{"compound": "amorphous SiO_x network with stoichiometry x = 1.5 (represented by Si₄₄O₆₆)", "system": "one HF molecule, at one cell's bottleneck, in a ring of 14 Si and 12 O atoms, centred 3.04 Å from the nearest atom of the undisturbed glass, closest contact H to O 2.68 Å", "method": "r2SCAN+rVV10", "remark": "the glass is a bond-switching model; a lower path may be missing", "length of the hop over the barrier [Å]": 2.2, "largest net move of an atom of the glass in the hop over the barrier [Å]": 0.1, "barrier of that single hop from its shallower side (at coarser settings) [eV]": 0.10, "barrier of that single hop from its deeper side (at coarser settings) [eV]": 0.12}
{"compound": "a-SiO₂ terminated by OH at an areal density of 4.1 nm⁻²", "system": "band of the O-H stretch of weakly hydrogen-bonded OH bonded to Si (one mode per cell) at the reacting site after the step O-H* + O-Si(nPr)Cl2* → (O)2Si(nPr)Cl* + HCl (earlier: Si(nPr)Cl3 binds at O-H and loses Cl as HCl), A_cell = 1.5 nm²", "method": "r2SCAN+rVV10", "remark": "one small patch, and a learned potential made the glass; the product may have lower forms", "mean length of the stretching bonds [Å]": 0.962, "Cartesian force constant between the bond's two atoms (along the bond) [eV/Å²]": 48.7, "hydrogen-bond length from H to Cl [Å]": 2.41}
{"compound": "a Ge dangling bond (backed by three Ge) near the interface of GeO2 on Ge(111)", "system": "1.0 Å into the Ge from interface 1, total charge 0, reaction: Ge• + H2 → Ge-H + H", "method": "r2SCAN+rVV10 + transition-state theory with a kT/h prefactor", "remark": "one path at one site in one model; the released atom ends up bonded, not free; may include a change elsewhere in the stack; the reactants have a lower arrangement; not checked against measurements", "log10 of the zero-point-corrected forward rate per second (at 125 °C)": 2.2, "log10 of the zero-point-corrected forward rate per second (at 400 °C)": 6.8}
{"compound": "GaAs", "system": "Co dopant on a Ga site (CoGa), charge -1, spin 3/2, about Td symmetry, nucleus: As with 4 Ga at 2.45 to 2.46 Å, 10.12 Å from the atom with the most spin, mean of 12 alike", "method": "PBEsol on HSE06 geometries", "quadrupole coupling eQVzz/h of ⁷⁵As [MHz]": -1.28, "net spin on the atom (in its Voronoi cell) [electrons]": 0.004}